Relaxed structures from a DFT study of B on Mg's site in MgZn3Se4 (P-43m)

They can include metastable forms and reference structures, such as a clean host or a free molecule. Learned potentials proposed many of the starting structures, and made any amorphous part.

A periodic cell (BMg5Se24Zn18, charge +1), relaxed in r2SCAN:
48
Lattice="-5.7376 -5.7376 5.7376 -5.7376 5.7376 5.7376 -5.7376 0 -11.4751" pbc="T T T"
Zn -8.541 0.083 -8.656
Se -7.254 1.528 -7.158
Zn -8.667 -2.93 -5.81
Mg -5.779 0.009 -5.681
Zn -8.671 2.945 -5.673
Se -10.246 -4.482 -4.503
Se -7.28 -1.541 -4.294
Se -10.011 1.461 -4.27
Zn -11.54 -2.919 -2.915
Zn -8.608 -0.035 -2.86
Zn -11.416 2.947 -2.94
Zn -2.809 -0.051 -2.815
Zn -5.726 2.857 -2.849
Se -7.24 -4.303 -1.543
Se -10.011 -1.56 -1.518
Se -4.296 -1.447 -1.459
Se -12.912 1.53 -1.541
Se -7.213 1.45 -1.462
Se -10.033 4.296 -1.452
Se -15.966 -1.207 -1.237
Mg -11.45 -0.001 -0.074
Zn -8.603 -2.931 -0.005
Zn -8.606 2.863 -0.002
Mg -5.762 0 0.07
Se -1.24 -1.208 1.23
Se -7.181 4.297 1.447
Se -9.968 -4.301 1.535
Se -7.199 -1.561 1.513
Se -12.915 -1.45 1.453
Se -9.997 1.45 1.457
Se -4.298 1.533 1.533
Zn -14.399 -0.057 2.81
Zn -11.483 2.858 2.843
Zn -5.669 -2.914 2.91
Zn -8.599 -0.033 2.852
Zn -5.786 2.959 2.934
Se -4.216 -1.434 4.213
Se -9.932 -1.537 4.286
Se -7.196 1.465 4.259
Se -6.963 -4.481 4.5
B -5.738 -5.715 5.738
Mg -11.434 0.009 5.677
Mg -5.738 -0.016 5.734
Zn -8.54 2.942 5.663
Zn -8.546 -2.928 5.8
Se -9.957 1.53 7.152
Se -7.256 -1.438 7.256
Zn -8.667 0.083 8.645

A periodic cell (BMg5Se24Zn18, charge -1), relaxed in r2SCAN with forces of up to 0.12 eV/Å left:
48
Lattice="-5.7376 -5.7376 5.7376 -5.7376 5.7376 5.7376 -5.7376 0 -11.4751" pbc="T T T"
Zn -8.492 0.076 -8.677
Se -9.915 -1.386 -7.27
Se -7.243 1.594 -7.194
Zn -8.681 -2.874 -5.684
Mg -5.728 0.124 -5.701
Zn -8.707 2.985 -5.711
Se -10.063 -4.312 -4.324
Se -7.216 -1.44 -4.303
Se -10.035 1.477 -4.299
Se -12.998 -1.391 -4.168
Zn -11.465 2.985 -2.995
Zn -11.4 -2.872 -2.923
Zn -8.607 -0.007 -2.879
Zn -14.43 0.065 -2.765
Se -7.228 -4.266 -1.45
Se -9.997 -1.448 -1.46
Se -7.219 1.485 -1.515
Se -12.951 1.593 -1.532
Se -10.068 4.324 -1.492
Se -4.397 -1.562 -1.44
Mg -11.53 0.035 -0.074
Zn -8.688 2.84 -0.081
Mg -5.784 0.007 -0.003
Zn -8.67 -2.901 0.065
Se -1.372 -1.287 1.149
Se -7.179 4.157 1.334
Se -10.041 1.448 1.44
Se -4.255 1.455 1.445
Se -7.192 -1.497 1.514
Se -12.969 -1.413 1.457
Se -9.928 -4.319 1.552
Zn -11.43 -2.886 2.768
Zn -14.4 0.097 2.841
Zn -11.55 2.83 2.823
Zn -5.718 2.839 2.83
Zn -5.683 -2.875 2.928
Zn -8.619 -0.017 2.856
Zn -7.942 4.848 3.527
Se -9.967 -1.506 4.272
Se -7.224 1.458 4.254
Se -4.585 4.443 4.372
Se -6.783 -4.18 4.69
B -6.524 5.222 4.948
Mg -11.47 -0.015 5.699
Mg -5.76 -0.031 5.717
Zn -8.547 -2.877 5.796
Zn -8.65 2.848 5.757
Se -10.036 1.454 7.217

A periodic cell (BMg5Se24Zn18, charge -3), relaxed in r2SCAN with forces of up to 0.14 eV/Å left:
48
Lattice="-5.7376 -5.7376 5.7376 -5.7376 5.7376 5.7376 -5.7376 0 -11.4751" pbc="T T T"
Zn -8.512 0.077 -8.675
Se -9.932 -1.351 -7.264
Se -7.056 1.466 -7.286
Zn -8.598 -2.84 -5.765
Mg -11.406 0.123 -5.755
Mg -5.665 0.079 -5.679
Se -9.908 -4.352 -4.4
Se -9.857 1.627 -4.435
Se -12.818 -1.366 -4.261
Se -7.221 -1.412 -4.281
Zn -11.361 3.065 -3.184
Zn -11.314 -2.938 -3.047
Zn -8.685 0.089 -2.938
Zn -5.628 2.81 -2.808
Zn -13.873 -0.411 -2.176
Se -12.809 1.777 -1.61
Se -9.994 -1.442 -1.494
Se -7.217 1.436 -1.453
Se -10.027 4.326 -1.512
Se -7.255 -4.258 -1.38
Se -4.55 -1.626 -1.371
Zn -13.756 -2.144 -0.531
Mg -11.652 0 -0.137
Zn -8.708 2.828 -0.085
Zn -8.694 -2.843 0.091
Mg -5.798 0.02 0.106
Se -1.503 -1.26 1.123
Se -7.272 4.171 1.34
Se -10.085 1.421 1.421
Se -4.285 1.544 1.515
Se -9.907 -4.318 1.597
Se -7.21 -1.501 1.59
Se -12.794 -1.428 1.666
Zn -11.615 2.788 2.815
Zn -8.672 -0.017 2.907
Zn -14.329 0.064 2.86
Zn -5.778 2.955 2.912
Zn -5.629 -2.959 2.956
Zn -8.164 4.861 3.506
Se -7.295 1.486 4.271
Se -10.002 -1.454 4.391
Se -4.895 4.579 4.434
Se -6.871 -4.111 4.715
B -6.761 5.276 4.903
Mg -11.482 0.059 5.849
Zn -8.781 2.785 5.839
Zn -8.537 -2.799 5.86
Se -9.944 1.346 7.371

A periodic cell (BMg5Se24Zn18, charge -2, net moment 1 μB), relaxed in r2SCAN with forces of up to 0.14 eV/Å left:
48
Lattice="-5.7376 -5.7376 5.7376 -5.7376 5.7376 5.7376 -5.7376 0 -11.4751" pbc="T T T"
Zn -8.34 -0.071 -8.647
Se -9.919 -1.367 -7.225
Se -7.27 1.606 -7.151
Zn -8.73 -2.917 -5.664
Mg -11.486 0.01 -5.725
Mg -5.721 0.117 -5.707
Zn -8.801 2.997 -5.682
Se -7.227 -1.444 -4.325
Se -10.053 -4.349 -4.235
Se -12.986 -1.4 -4.173
Se -10.129 1.543 -4.202
Zn -11.425 -2.901 -2.886
Zn -5.832 -2.905 -2.931
Zn -8.644 0.004 -2.927
Zn -11.733 3.105 -2.874
Se -4.388 -1.563 -1.496
Se -9.991 -1.448 -1.453
Se -7.198 1.42 -1.531
Se -7.191 -4.283 -1.418
Se -13.032 1.456 -1.41
Se -10.047 4.302 -1.445
Zn -8.682 2.783 -0.127
Mg -11.547 -0.038 -0.017
Mg -5.718 0.01 -0.011
Zn -8.665 -2.91 0.052
Se -1.306 -1.19 1.012
Se -7.149 4.072 1.246
Se -10.046 1.427 1.445
Se -12.981 -1.47 1.519
Se -7.201 -1.458 1.461
Se -4.186 1.404 1.478
Se -9.891 -4.346 1.565
Zn -11.421 -2.929 2.791
Zn -5.687 2.813 2.791
Zn -5.694 -2.802 2.896
Zn -8.61 -0.014 2.865
Zn -14.382 0.054 2.907
Zn -8.009 4.952 3.326
Se -7.222 1.473 4.246
Se -9.956 -1.527 4.275
Se -4.622 4.463 4.291
B -6.598 5.4 4.708
Se -6.606 -4.026 4.769
Mg -11.422 -0.021 5.728
Zn -8.526 -2.917 5.786
Zn -8.607 2.93 5.768
Se -10.009 1.511 7.211
Zn -8.714 0.03 8.695

A periodic cell (BMg5Se24Zn18, net moment 1 μB), relaxed in r2SCAN with forces of up to 0.12 eV/Å left:
48
Lattice="-5.7376 -5.7376 5.7376 -5.7376 5.7376 5.7376 -5.7376 0 -11.4751" pbc="T T T"
Zn -8.529 0.071 -8.658
Se -9.927 -1.454 -7.248
Se -7.256 1.573 -7.183
Zn -8.637 -2.9 -5.669
Mg -5.782 0.038 -5.747
Zn -8.688 2.948 -5.669
Se -10.085 -4.309 -4.344
Se -7.205 -1.46 -4.262
Se -10.023 1.447 -4.274
Se -12.983 -1.451 -4.195
Zn -11.402 -2.893 -2.897
Zn -8.6 -0.012 -2.85
Zn -2.866 -0.043 -2.872
Zn -5.74 2.862 -2.877
Zn -11.421 2.955 -2.95
Se -7.187 -4.28 -1.466
Se -4.289 -1.47 -1.475
Se -7.203 1.46 -1.458
Se -12.931 1.56 -1.531
Se -10.02 4.314 -1.479
Se -9.989 -1.471 -1.445
Zn -8.585 -2.884 0.012
Mg -11.5 0.029 -0.048
Mg -5.765 -0.04 0.039
Zn -8.637 2.863 -0.028
Se -7.22 4.265 1.429
Se -9.998 -4.277 1.479
Se -12.952 -1.428 1.476
Se -10.008 1.448 1.465
Se -4.298 1.471 1.491
Se -7.174 -1.563 1.552
Zn -14.399 0.098 2.824
Zn -8.614 -0.049 2.861
Zn -11.482 2.86 2.859
Zn -5.795 2.887 2.873
Zn -5.66 -2.957 2.959
Se -9.937 -1.562 4.291
Se -7.214 1.432 4.255
Se -7.061 -4.56 4.421
Se -4.575 4.423 4.409
B -6.187 5.303 5.294
Mg -11.439 -0.04 5.704
Mg -5.745 -0.047 5.726
Zn -8.586 2.885 5.681
Zn -8.531 -2.947 5.817
Se -7.07 4.428 6.906
Se -9.991 1.474 7.173
Zn -8.671 0.065 8.672

A periodic cell (BMg5Se24Zn18, net moment 1 μB), relaxed in r2SCAN with forces of up to 0.11 eV/Å left:
48
Lattice="-5.7376 -5.7376 5.7376 -5.7376 5.7376 5.7376 -5.7376 0 -11.4751" pbc="T T T"
Zn -8.509 0.079 -8.648
Se -9.886 -1.463 -7.232
Se -7.215 1.577 -7.189
Zn -8.584 -2.889 -5.654
Mg -11.453 -0.062 -5.744
Mg -5.738 0.055 -5.75
Zn -8.655 2.936 -5.667
Se -10.046 -4.293 -4.334
Se -7.152 -1.446 -4.254
Se -9.991 1.436 -4.273
Se -12.942 -1.468 -4.188
Zn -11.4 2.943 -2.959
Zn -11.335 -2.867 -2.876
Zn -2.826 -0.037 -2.859
Zn -5.723 2.862 -2.86
Zn -14.362 0.038 -2.785
Zn -8.569 -0.02 -2.841
Se -4.247 -1.472 -1.451
Se -12.902 1.557 -1.511
Se -9.997 4.318 -1.487
Se -9.937 -1.461 -1.403
Se -7.18 1.455 -1.441
Zn -8.536 -2.904 0.036
Mg -5.746 -0.057 0.049
Mg -11.471 0.034 -0.022
Zn -8.62 2.87 -0.024
Se -7.19 4.258 1.445
Se -9.966 -4.275 1.5
Se -12.929 -1.432 1.485
Se -9.975 1.448 1.485
Se -4.273 1.461 1.493
Se -7.128 -1.578 1.577
Zn -14.364 0.1 2.823
Zn -8.584 -0.067 2.876
Zn -11.448 2.861 2.881
Zn -5.763 2.872 2.881
Zn -5.601 -2.977 2.972
Se -9.901 -1.58 4.306
Se -12.884 1.448 4.286
Se -7.185 1.418 4.269
Se -7.008 -4.566 4.436
Se -4.54 4.417 4.426
B -6.065 5.37 5.391
Mg -11.404 -0.059 5.718
Zn -8.561 2.854 5.699
Zn -8.485 -2.979 5.826
Se -7.038 4.426 6.915
Se -9.949 1.441 7.19

A periodic cell (BMg11Se48Zn36, charge +1), relaxed in r2SCAN:
96
Lattice="5.7376 11.4751 5.7376 5.7376 5.7376 -11.4751 -5.7376 11.4751 -5.7376" pbc="T T T"
Zn 0.067 14.42 -14.404
Zn 2.89 11.462 -14.321
Se 1.465 15.772 -12.934
B 5.738 5.758 -11.471
Mg -0.008 11.485 -11.475
Mg 5.738 11.514 -11.472
Zn 2.879 14.365 -11.459
Zn 2.863 20.079 -11.492
Zn 2.924 8.569 -11.408
Mg 0.009 17.237 -11.446
Se 4.275 10.037 -10.004
Se 1.468 12.962 -10.003
Se -1.467 15.764 -9.996
Se 4.264 15.783 -9.996
Se 1.474 18.71 -9.994
Se 4.271 21.471 -10.008
Zn 2.924 5.826 -8.658
Zn 5.684 8.563 -8.664
Zn -0.03 8.644 -8.576
Zn 2.873 11.51 -8.584
Zn -2.922 11.564 -8.552
Zn 0.024 14.386 -8.601
Zn 5.726 14.362 -8.618
Zn 2.867 17.245 -8.582
Zn 5.755 20.089 -8.587
Zn 2.897 22.993 -8.63
Zn 8.664 17.186 -8.545
Se 7.19 9.951 -7.27
Se 4.314 24.492 -7.268
Se 4.282 7.224 -7.188
Se 1.478 10.025 -7.204
Se -1.451 12.963 -7.197
Se 4.282 12.974 -7.192
Se 1.464 15.785 -7.174
Se 7.196 15.778 -7.201
Se 4.258 18.724 -7.182
Se 7.259 21.444 -7.167
Se 1.495 21.524 -7.22
Se 10.244 18.478 -6.966
Zn 2.9 2.909 -5.767
Mg 5.792 11.498 -5.762
Zn -2.925 14.301 -5.793
Zn 8.672 14.424 -5.804
Mg -0.001 5.748 -5.745
Zn 2.875 8.649 -5.715
Zn -2.927 8.68 -5.668
Mg 0.027 11.499 -5.731
Zn 2.875 14.382 -5.723
Mg -0.023 17.235 -5.684
Mg 5.711 17.235 -5.73
Zn 2.848 20.118 -5.71
Se -4.5 12.731 -4.503
Se 10.239 15.999 -4.498
Se 1.472 7.225 -4.27
Se -1.458 10.035 -4.272
Se 4.302 10.047 -4.274
Se 1.48 12.971 -4.265
Se 7.282 13.027 -4.309
Se -1.532 15.69 -4.286
Se 7.179 18.708 -4.262
Se 4.254 15.785 -4.242
Se 1.429 18.765 -4.195
Se 4.206 21.532 -4.207
Zn 2.889 5.773 -2.863
Zn 0.017 8.627 -2.858
Zn 5.752 8.644 -2.861
Zn -2.923 11.44 -2.923
Zn 2.892 11.506 -2.871
Zn -0.017 14.341 -2.876
Zn 5.765 14.38 -2.889
Zn 0.065 2.835 -2.816
Zn 2.844 17.255 -2.842
Zn -0.061 20.167 -2.804
Se 1.468 4.3 -1.461
Se -1.47 7.235 -1.469
Se 4.283 7.237 -1.454
Se 1.478 10.045 -1.474
Se -1.522 12.927 -1.522
Se 4.291 12.986 -1.481
Se 1.465 15.735 -1.467
Se 7.268 15.795 -1.532
Se -1.469 18.674 -1.473
Se 4.207 18.753 -1.424
Se 1.241 21.735 -1.234
Zn 2.859 8.628 -0.009
Mg 0.003 11.51 0.004
Mg 5.744 11.499 -0.028
Zn 2.884 14.352 0.015
Mg -0.001 17.2 0
Se 7.213 12.972 1.441
Se 1.474 7.232 1.473
Se 4.274 10.043 1.46
Se 1.525 12.938 1.525
Se 4.304 15.706 1.52
Se 1.472 18.671 1.473
Zn 2.852 5.724 2.85

A periodic cell (BMg11Se48Zn36, charge -1), relaxed in r2SCAN:
96
Lattice="5.7376 11.4751 5.7376 5.7376 5.7376 -11.4751 -5.7376 11.4751 -5.7376" pbc="T T T"
Se 1.43 18.613 -15.781
Zn 0.048 14.485 -14.452
Se 1.488 15.803 -12.967
Zn 2.845 14.368 -11.495
Mg 0.017 17.25 -11.488
Zn 2.911 20.107 -11.463
Zn 2.937 8.587 -11.407
Se 1.456 12.961 -10.009
Se -1.441 15.774 -10.018
Se 4.258 15.765 -10.028
Se 1.488 18.704 -10.003
Se 4.316 21.485 -9.972
Se 4.281 10.053 -9.941
Zn 2.959 5.818 -8.702
Zn 5.845 8.592 -8.654
Zn 5.676 14.305 -8.65
Zn 5.849 20.036 -8.651
Zn -0.025 8.658 -8.577
Zn 2.855 11.502 -8.589
Zn -0.01 14.354 -8.595
Zn 2.886 17.23 -8.593
Zn 0.036 20.116 -8.605
Zn 2.924 22.958 -8.578
Zn -2.963 11.556 -8.516
Se 4.326 24.516 -7.267
Se 4.299 7.248 -7.221
Se 1.459 10.038 -7.186
Se 7.227 10.026 -7.18
Se -1.482 12.983 -7.175
Se 4.241 12.952 -7.177
Se 7.084 15.638 -7.162
Se 1.473 15.755 -7.201
Se 4.287 18.715 -7.209
Se 1.504 21.506 -7.184
Se 7.255 21.47 -7.161
Zn 2.905 2.921 -5.765
Mg 5.729 22.973 -5.755
Mg -0.012 5.76 -5.748
Zn 2.881 8.624 -5.748
Zn -2.97 8.741 -5.69
Mg -0.012 11.509 -5.722
Mg 5.748 11.495 -5.73
Zn 8.575 14.32 -5.695
Zn 2.87 14.377 -5.702
Mg 0.006 17.228 -5.728
Mg 5.737 17.24 -5.739
Zn 2.912 20.105 -5.713
Zn -2.925 14.322 -5.637
Se 10.114 15.92 -4.565
Se 1.471 7.225 -4.282
Se 4.275 10.022 -4.263
Se 1.469 12.967 -4.251
Se -1.447 15.758 -4.252
Se 1.528 18.662 -4.265
Se 7.177 18.725 -4.259
Se -1.491 10.065 -4.25
Se 7.214 12.929 -4.211
Se 4.293 15.767 -4.238
Se 4.222 21.565 -4.206
Zn -2.85 5.732 -2.85
Zn 2.891 5.763 -2.886
Zn -0.019 8.629 -2.894
Zn 2.881 11.496 -2.852
Zn -2.867 11.623 -2.866
Zn -2.859 17.207 -2.863
Zn 0.048 20.057 -2.901
Zn 0.068 2.853 -2.805
Zn 0.012 14.374 -2.828
Zn 5.763 14.37 -2.827
Zn 2.9 17.218 -2.818
Se 1.534 4.317 -1.459
Se -1.467 7.233 -1.468
Se 4.299 7.212 -1.499
Se 1.446 10.028 -1.481
Se 4.268 12.979 -1.452
Se 7.273 15.826 -1.517
Se -1.469 18.688 -1.473
Se -1.398 12.959 -1.4
Se 1.505 15.75 -1.424
Se 4.212 18.774 -1.415
Se 1.177 21.657 -1.36
Zn 2.824 8.566 -0.065
Mg -0.011 5.727 -0.011
Mg 5.738 11.503 -0.002
Mg -0.003 17.221 -0.004
Mg 0.108 11.546 0.108
Zn 2.824 14.3 0.11
Se 4.317 9.895 1.343
Se 7.221 12.99 1.437
Se 1.461 7.195 1.459
Se 4.314 15.735 1.513
Se 1.471 18.695 1.469
Se 1.632 12.859 1.63
Zn 3.532 10.585 3.525
Se 4.702 13.024 4.697
B 4.95 10.946 4.947

A periodic cell (BMg11Se48Zn36, net moment 1 μB), relaxed in r2SCAN with forces of up to 0.13 eV/Å left:
96
Lattice="5.7376 11.4751 5.7376 5.7376 5.7376 -11.4751 -5.7376 11.4751 -5.7376" pbc="T T T"
Zn 0.076 14.442 -14.415
Zn 2.84 17.353 -14.368
Zn 2.9 11.47 -14.309
Se 1.493 15.8 -12.956
Se 4.297 18.716 -12.911
Se 4.263 24.408 -12.948
Mg 0.001 11.478 -11.473
Mg 5.734 11.475 -11.475
Zn -2.823 14.385 -11.491
Zn 2.85 14.36 -11.485
Mg 0.013 17.233 -11.466
Zn 2.894 20.113 -11.452
Mg 5.738 22.953 -11.472
Zn 2.948 8.535 -11.391
Se 4.302 10.003 -9.979
Se 1.466 12.952 -10.001
Se 7.201 12.95 -10.01
Se -1.449 15.76 -9.991
Se 4.255 15.763 -10.009
Se 1.483 18.706 -9.995
Se 7.238 18.691 -9.972
Se 4.301 21.499 -9.967
Se 7.217 24.404 -9.993
Zn 2.961 5.824 -8.664
Zn -0.017 8.648 -8.558
Zn 5.859 8.586 -8.64
Zn 2.876 11.481 -8.606
Zn 8.599 11.467 -8.61
Zn 5.713 14.343 -8.62
Zn 0.011 14.351 -8.575
Zn 2.877 17.241 -8.587
Zn 8.612 17.171 -8.596
Zn 0.024 20.104 -8.588
Zn 5.775 20.097 -8.565
Zn 2.907 22.996 -8.592
Zn -2.93 11.56 -8.512
Se 4.318 7.245 -7.207
Se 1.484 10.023 -7.185
Se 7.222 10.029 -7.177
Se -1.472 12.984 -7.157
Se 4.262 12.957 -7.191
Se 7.177 15.74 -7.213
Se 1.48 15.767 -7.184
Se 4.271 18.716 -7.176
Se 1.5 21.516 -7.199
Se 4.335 24.497 -7.25
Se 10.153 18.398 -7.057
Se 7.281 21.44 -7.144
B 10.985 16.725 -6.224
Zn 8.619 14.362 -5.782
Mg 0 5.738 -5.734
Zn 2.898 8.611 -5.725
Zn -2.94 8.705 -5.659
Mg 0.007 11.495 -5.723
Mg 5.755 11.507 -5.721
Zn 2.879 14.371 -5.707
Mg 0.013 17.246 -5.716
Mg 5.73 17.218 -5.734
Zn 2.878 20.126 -5.695
Zn -2.905 14.325 -5.613
Se 10.15 15.902 -4.554
Se 1.471 7.212 -4.271
Se 4.289 10.025 -4.255
Se -4.346 12.878 -4.345
Se 1.478 12.967 -4.25
Se 7.244 12.988 -4.261
Se -1.482 10.065 -4.241
Se -1.442 15.768 -4.25
Se 4.274 15.778 -4.233
Se 1.474 18.728 -4.231
Se 7.175 18.698 -4.244
Se 4.226 21.548 -4.191
Zn 2.862 5.736 -2.862
Zn -0.011 8.621 -2.887
Zn 2.888 11.502 -2.858
Zn 5.781 14.388 -2.857
Zn -0.049 20.101 -2.856
Zn 0.077 2.796 -2.786
Zn 0.019 14.375 -2.84
Zn 2.88 17.259 -2.829
Se -1.461 7.227 -1.46
Se 4.275 7.214 -1.473
Se 1.465 10.024 -1.482
Se 4.299 12.979 -1.466
Se 7.284 15.81 -1.509
Se 1.49 4.264 -1.432
Se 1.506 15.761 -1.434
Se 4.224 18.759 -1.4
Se 1.18 21.638 -1.323
Zn 2.853 8.605 -0.023
Mg 0.019 11.49 0.019
Mg 5.739 11.482 -0.003
Zn 2.91 14.359 0.038
Se 4.257 10.005 1.442
Se 7.229 12.96 1.442
Se 4.327 15.703 1.546

A periodic cell (BMg5Se24Zn18, charge -1), relaxed in r2SCAN with forces of up to 0.10 eV/Å left:
48
Lattice="-5.7376 -5.7376 5.7376 -5.7376 5.7376 5.7376 -5.7376 0 -11.4751" pbc="T T T"
Zn -8.527 0.017 -8.683
Se -7.28 1.566 -7.167
Zn -9.029 -3.276 -6.163
Mg -5.828 0.027 -5.667
Zn -8.682 3.005 -5.69
Se -10.235 -4.491 -4.396
Se -7.311 -1.546 -4.351
Se -10.013 1.541 -4.244
Zn -11.513 -2.914 -2.899
Zn -5.817 -2.802 -2.904
Zn -8.572 -0.04 -2.926
Zn -11.562 2.968 -2.911
Zn -2.868 -0.061 -2.807
Zn -5.71 2.849 -2.829
Se -7.27 -4.276 -1.518
Se -10.007 -1.522 -1.515
Se -12.884 1.413 -1.534
Se -7.227 1.466 -1.458
Se -4.343 -1.447 -1.433
Se -10.07 4.302 -1.434
Zn -8.569 -2.819 0.047
Mg -11.426 -0.01 -0.019
Zn -8.646 2.872 -0.01
Mg -5.795 0.012 0.111
Se -1.399 -1.358 1.399
Se -7.223 4.304 1.44
Se -9.981 -4.284 1.516
Se -12.905 -1.448 1.491
Se -10.015 1.48 1.489
Se -7.159 -1.549 1.551
Se -4.302 1.569 1.551
Zn -14.4 -0.06 2.845
Zn -8.547 -0.026 2.818
Zn -5.787 3.002 2.944
Zn -5.146 -3.415 3.406
Se -4.25 -1.298 4.24
Se -9.951 -1.497 4.283
Se -7.231 1.544 4.279
Se -7.113 -4.511 4.505
B -5.022 -4.902 5.021
Mg -11.487 0.009 5.671
Mg -5.73 0.095 5.727
Zn -8.565 -2.927 5.765
Zn -8.577 2.997 5.799
Se -7.149 -1.487 7.148
Se -9.941 1.417 7.114
Zn -8.544 -0.045 8.522
Se -10.122 -1.119 10.123

A periodic cell (BMg5Se24Zn18, charge +1), relaxed in HSE06:
48
Lattice="-5.7376 -5.7376 5.7376 -5.7376 5.7376 5.7376 -5.7376 0 -11.4751" pbc="T T T"
Zn -8.54 0.082 -8.657
Se -7.257 1.524 -7.152
Zn -8.659 -2.927 -5.814
Mg -5.781 0.01 -5.681
Zn -8.672 2.95 -5.674
Se -10.24 -4.485 -4.511
Se -7.271 -1.541 -4.293
Se -10.013 1.459 -4.272
Se -12.987 -1.434 -4.218
Zn -11.54 -2.927 -2.916
Zn -8.606 -0.034 -2.862
Zn -5.719 2.842 -2.853
Zn -11.415 2.959 -2.942
Zn -2.816 -0.051 -2.809
Se -7.248 -4.312 -1.531
Se -10.017 -1.556 -1.521
Se -4.309 -1.451 -1.46
Se -7.213 1.446 -1.46
Se -12.905 1.527 -1.543
Se -10.029 4.31 -1.444
Se -15.98 -1.199 -1.228
Mg -11.45 -0.002 -0.073
Zn -8.605 -2.923 -0.004
Zn -8.604 2.866 -0.003
Mg -5.762 -0.001 0.069
Se -1.229 -1.197 1.22
Se -7.18 4.31 1.44
Se -9.962 -4.313 1.523
Se -7.192 -1.558 1.518
Se -12.903 -1.454 1.454
Se -9.997 1.446 1.453
Se -4.304 1.527 1.536
Zn -14.394 -0.053 2.804
Zn -11.488 2.843 2.847
Zn -5.667 -2.928 2.908
Zn -8.602 -0.032 2.855
Zn -5.791 2.961 2.936
Se -4.223 -1.433 4.212
Se -9.94 -1.537 4.288
Se -7.196 1.459 4.266
Se -6.971 -4.483 4.506
B -5.739 -5.699 5.736
Mg -11.431 0.012 5.677
Mg -5.737 -0.018 5.735
Zn -8.538 2.951 5.662
Zn -8.552 -2.925 5.805
Se -9.949 1.524 7.143
Zn -8.668 0.08 8.648

A periodic cell (BMg5Se24Zn18, net moment 1 μB), relaxed in HSE06:
48
Lattice="-5.7376 -5.7376 5.7376 -5.7376 5.7376 5.7376 -5.7376 0 -11.4751" pbc="T T T"
Zn -8.536 0.067 -8.659
Se -9.923 -1.458 -7.232
Se -7.251 1.573 -7.201
Mg -5.775 0.049 -5.757
Zn -8.683 2.95 -5.678
Zn -8.649 -2.905 -5.645
Se -10.123 -4.343 -4.38
Se -7.188 -1.451 -4.276
Se -10.022 1.444 -4.282
Se -12.969 -1.463 -4.188
Zn -11.376 -2.9 -2.901
Zn -8.595 -0.014 -2.856
Zn -2.865 -0.038 -2.866
Zn -11.427 2.949 -2.948
Zn -5.745 2.861 -2.88
Zn -14.402 0.061 -2.804
Se -7.181 -4.289 -1.462
Se -4.297 -1.468 -1.468
Se -7.207 1.461 -1.451
Se -12.947 1.565 -1.515
Se -10.018 4.33 -1.491
Se -9.991 -1.456 -1.432
Zn -8.585 -2.889 0.008
Mg -11.511 0.033 -0.042
Mg -5.769 -0.041 0.042
Zn -8.646 2.871 -0.028
Se -7.216 4.263 1.433
Se -9.996 -4.281 1.479
Se -7.175 -1.563 1.549
Se -12.959 -1.421 1.483
Se -10.01 1.443 1.463
Se -4.303 1.473 1.488
Zn -14.407 0.121 2.808
Zn -8.613 -0.045 2.862
Zn -11.484 2.857 2.858
Zn -5.792 2.889 2.887
Zn -5.649 -2.954 2.954
Se -9.938 -1.566 4.291
Se -7.214 1.429 4.264
Se -7.051 -4.554 4.418
Se -4.571 4.435 4.42
B -6.2 5.295 5.281
Mg -5.747 -0.055 5.727
Mg -11.437 -0.046 5.706
Zn -8.583 2.89 5.688
Zn -8.526 -2.952 5.819
Se -7.056 4.437 6.911
Se -9.988 1.466 7.168

A periodic cell (BMg5Se24Zn18, charge -1), relaxed in HSE06:
48
Lattice="-5.7376 -5.7376 5.7376 -5.7376 5.7376 5.7376 -5.7376 0 -11.4751" pbc="T T T"
Zn -8.493 0.071 -8.685
Se -9.908 -1.394 -7.259
Se -7.248 1.591 -7.21
Zn -8.685 -2.88 -5.665
Mg -5.723 0.146 -5.706
Zn -8.704 2.98 -5.712
Se -10.098 -4.342 -4.354
Se -7.2 -1.423 -4.316
Se -10.038 1.469 -4.304
Se -12.99 -1.4 -4.169
Se -4.17 1.382 -4.17
Zn -11.461 2.983 -2.991
Zn -11.389 -2.879 -2.925
Zn -5.818 -2.906 -2.917
Zn -8.599 0.001 -2.882
Zn -14.434 0.055 -2.766
Se -9.999 -1.431 -1.457
Se -7.209 1.494 -1.516
Se -12.967 1.596 -1.53
Se -10.066 4.346 -1.496
Se -7.226 -4.266 -1.433
Se -4.402 -1.557 -1.442
Mg -11.538 0.041 -0.071
Zn -8.697 2.842 -0.086
Mg -5.785 0.008 -0.004
Zn -8.689 -2.91 0.07
Se -1.352 -1.286 1.152
Se -7.181 4.156 1.329
Se -10.038 1.44 1.448
Se -4.258 1.456 1.441
Se -7.192 -1.504 1.5
Se -12.974 -1.405 1.466
Zn -11.422 -2.898 2.747
Zn -14.404 0.121 2.834
Zn -5.709 2.853 2.835
Zn -5.682 -2.878 2.926
Zn -8.616 -0.028 2.863
Zn -7.948 4.868 3.521
Se -9.982 -1.518 4.273
Se -7.228 1.47 4.257
Se -4.584 4.447 4.396
Se -6.772 -4.182 4.698
B -6.524 5.22 4.951
Mg -11.465 -0.017 5.705
Mg -5.765 -0.036 5.711
Zn -8.545 -2.881 5.79
Zn -8.651 2.861 5.766
Se -10.033 1.452 7.216
